DFT results

Q: What does r2SCAN+U give for a random alloy of Zn0.625Mg0.375V2O4 (I41/a)?
A: The average sphere-integrated spin moment magnitude per V atom is 1.50 μB.

Q: What does r2SCAN+U give for a random substitutional alloy of LuVxNi1−xO3 (x = 0.125) (Pnma)?
A: The average sphere-integrated spin moment magnitude per Ni atom is 1.28 μB and the average sphere-integrated spin moment magnitude per V atom is 0.10 μB.

Task: estimate the r²SCAN result for a random substitutional alloy of TixMn1−xB2 (x = 0.5) (P6/mmm).
Answer: average sphere-integrated spin moment magnitude per Mn atom 2.97 μB and average sphere-integrated spin moment magnitude per Ti atom 0.05 μB

Q: What does r2SCAN+U give for a random substitutional alloy of MgVCrO4 (I41/a)?
A: The average sphere-integrated spin moment magnitude per Cr atom is 2.43 μB and the average sphere-integrated spin moment magnitude per V atom is 1.51 μB.

Q: What does r²SCAN give for a random alloy of LaTi0.5Cr1.5Al20 (Fd-3m)?
A: The average sphere-integrated spin moment magnitude per Cr atom is 1.69 μB and the average sphere-integrated spin moment magnitude per Ti atom is 0.06 μB.

Q: What does r2SCAN+U give for a random alloy of Co0.75Zn0.25TiO3 (R-3)?
A: The average sphere-integrated spin moment magnitude per Co atom is 2.59 μB.

Q: What does r²SCAN give for a random substitutional alloy of Au1−xFex (x = 0.25) (Im-3m) (remark: The cell didn't keep the structure that is given, since it was strained by 20%, so its values are those of a distorted form)?
A: The average sphere-integrated spin moment magnitude per Fe atom is 3.21 μB.

Q: What does r2SCAN+U give for a random alloy of Ni0.375Zn0.625TiO3 (R-3)?
A: The average sphere-integrated spin moment magnitude per Ni atom is 1.70 μB.

Q: What does r2SCAN+rVV10 give for a random substitutional alloy of ZnxCr1−xTe (x = 0.933) (F-43m)?
A: The average sphere-integrated spin moment magnitude per Cr atom is 3.60 μB.

Q: What does r2SCAN+U give for a random substitutional alloy of NixMg1−xMoO4 (x = 0.75) (P2/c)?
A: The average sphere-integrated spin moment magnitude per Ni atom is 1.69 μB.

Q: What does r²SCAN give for a random substitutional alloy of ZrxV1−xO2 (x = 0.625) (P21/c) (remark: The cell didn't keep the structure that is given, since its atoms lie 0.33 Å (rms) from their sites, so its values are those of a distorted form)?
A: The average sphere-integrated spin moment magnitude per V atom is 0.77 μB.

Q: What does r²SCAN give for a random alloy of Co0.5Ga0.5Pt3 (Pm-3m)?
A: The average sphere-integrated spin moment magnitude per Co atom is 2.38 μB and the average sphere-integrated spin moment magnitude per Pt atom is 0.19 μB.